DFT results

α-molybdenum diboride, N-on-B substitution, 6.25% N doping by vdW-DF3-opt2 => N(E) within ~0.4 eV of EF 0.420 states/eV per atom
Ca2PdAl3 (space group #166), neutral vacant Ca site, simulation box of 24 atoms by r²SCAN => N(E) within ~0.4 eV of EF 0.440 states/eV per atom
TiAg2 (space group #191), In-on-Ag substitution, 1 of 18 replaced by r²SCAN => N(E) within ~0.4 eV of EF 0.685 states/eV per atom
Sr2Cu3ZnSn4 (space group #21), Bi-on-Sn substitution (site 1 of 3), 1 of 12 replaced by vdW-DF3-opt1 => N(E) within ~0.4 eV of EF 0.364 states/eV per atom
YScSe2 (space group #166), S-on-Se substitution, 1 of 14 replaced by HSE => N(E) within ~0.4 eV of EF 0.379 states/eV per atom
ScHf2Zr3N6 (space group #12) by r²SCAN+SOC => N(E) within ~0.4 eV of EF 0.273 states/eV per atom
HfTa3Nb2N6 (space group #156), neutral vacant Nb site (site 1 of 2), simulation box of 48 atoms by r²SCAN => N(E) within ~0.4 eV of EF 0.265 states/eV per atom
Mg2Zr2PdPt3 (space group #44) by HSE => N(E) within ~0.4 eV of EF 0.467 states/eV per atom, MgZrPd2–MgZrPt2 mixing energy (P63/mmc endmembers as reference) -12.13 meV per atom
BaMgAu (space group P-6m2), K substituting for Ba, 1 in 8 by optB88-vdW => N(E) within ~0.4 eV of EF 0.658 states/eV per atom
beta-ditantalum nitride, B-on-N substitution (site 2 of 2), 1 of 9 replaced by HSE => N(E) within ~0.4 eV of EF 0.241 states/eV per atom
Pd5BiSe2, In-on-Bi substitution in a sheet, 1 of 4 replaced by r²SCAN => N(E) within ~0.4 eV of EF 0.541 states/eV per atom
InAg8Te6 (space group P1), far pair by r²SCAN => N(E) within ~0.4 eV of EF 0.342 states/eV per atom
Nb4AgAu11 (space group Amm2), middle pair by r²SCAN => N(E) within ~0.4 eV of EF 0.517 states/eV per atom, defect–defect interaction energy (negative if attractive) -0.007 eV
HfNb2B4 (space group Immm), Ga substituting for B (9-fold site), 1 in 20 by mBEEF => N(E) within ~0.4 eV of EF 0.180 states/eV per atom
1T-zirconium ditelluride (space group #164), Ca-on-Zr substitution, 1 of 9 replaced by r²SCAN (remark: doubtful) => N(E) within ~0.4 eV of EF 0.257 states/eV per atom
NbWMo2Si8 (space group I4/mmm), neutral Si vacancy (next to 4 Mo, 5 Si and 1 W), 24-atom cell by LDA => N(E) within ~0.4 eV of EF 0.415 states/eV per atom
Nb4Ru5Ir (space group #2), neutral vacant Nb site (12-fold site), simulation box of 30 atoms by BEEF-vdW => N(E) within ~0.4 eV of EF 0.753 states/eV per atom
SrSnS2F (space group P4/nmm), neutral Sn vacancy, 40-atom cell by GGA-PBEsol => N(E) within ~0.4 eV of EF 0.327 states/eV per atom
MgYAu2 (space group P63/mmc) by LDA => N(E) within ~0.4 eV of EF 0.537 states/eV per atom
Y5NiPb3 (space group #193) by optB88-vdW => N(E) within ~0.4 eV of EF 0.764 states/eV per atom
zirconium monosulfide (space group #129), Ag-on-Zr substitution, 1 of 16 replaced by r²SCAN+SOC => N(E) within ~0.4 eV of EF 0.511 states/eV per atom
YbPt3 (space group Pm-3m) by LAK => N(E) within ~0.4 eV of EF 0.785 states/eV per atom
FeCu2Al2In2 (space group #22) by TM => N(E) within ~0.4 eV of EF 0.405 states/eV per atom, spin polarisation near the Fermi level -39.89 %, maximum atom-resolved spin moment 1.649 μ_B
Mn3Ge (space group #221), Au-on-Ge substitution, 1 of 8 replaced by HSE => N(E) within ~0.4 eV of EF 0.418 states/eV per atom, spin polarisation near the Fermi level -47.47 %, net spin magnetisation per cell 78.31 μ_B, maximum atom-resolved spin moment 3.450 μ_B